PBEsol run on tetragonal TiWGeSi3 (space group P4/mmm) finished: room-temperature resistivity = 19.5 μΩ-cm
r2SCAN run on trigonal Al2CuAg3 (space group P3m1) finished: room-temperature resistivity = 10.3 μΩ-cm